Calculated properties

* Ir (Fm-3m, #225), cleavage through a sheet of Rh on Ir sites in the (111) plane, Rh areal density 3.91 nm⁻², i.e. 1 per 4 in-plane primitive cells, uncharged cell, interlayer spacing 2.22 Å at the cut: r2SCAN+rVV10 on r2SCAN geometries (remark: the same calculation in r2SCAN missed its lab check) E_seg per Rh atom (bulk → relaxed cleavage surface, negative values weaken cohesion) -0.05 eV, relative change in relaxed work of separation with respect to the pure crystal -0.5 %